harmonic transition-state theory on RPBE//rev-vdW-DF2 gives N$_2$O* → N$_2$* + O* on Mo(110) already carrying 1.8 × 10¹⁴ CH$_2$CHCHCH$_2$/cm² (slab cell with a surface area of 1.12 nm²) (remark: the layer has a lower arrangement that the search missed; the layer rearranges into a higher form than its reference, and a lower one may exist; no saddle, as the path falls straight to the products) a lg(k$_{rev}$/s⁻¹) at 300 °C, site-normalised, unit coverages of -15.6 and a log10 of the reactive sticking coefficient at 300 °C, neglecting site blocking by the layer of 0.0. DD-r2SCAN gives As on O's site in monoclinic ZrO2 (P21/c) (on the O site with 3 Zr neighbours at a mean 2.09 Å, net spin 1 μB at charge +6 and 0 μB at charge +5, in a metastable form at charge +5) (remark: it has rearranged away from the named sites; one charge is never the lowest (negative U); an unsure charge correction; such values missed their lab check) a vertical emission energy for recombination of a conduction band electron with the defect in charge state +6 of 2.92 eV and a vertical optical transition energy for electron ionization at q = +5 of 5.90 eV. HISS predicts that extra Ga atom at an interstitial site near the amorphous Al$_2$O$_3$/amorphous InGaZn$_4$O$_7$ interface (4.7 Å into the amorphous Al2O3 from interface 1, bonded to 5 O at charge +3, bonded to 1 Al + 2 O at charge +1) (remark: one site in one model; not converged with the cell's size; the same calculation in HSE06 missed its lab check) has an effective electron correlation energy, U_eff, of the defect in charge state +2 of -1.64 eV. r2SCAN+rVV10 on rescaled rev-vdW-DF2 geometries predicts that atomic Cl on the Rh(110) surface (1.6 Cl atoms/nm², most stable site) (remark: the same calculation in rev-vdW-DF2 missed its lab check on pure metals) has an energy of HCl(g) → adsorbed Cl + ½ H$_2$(g), negative if exothermic of -1.54 eV.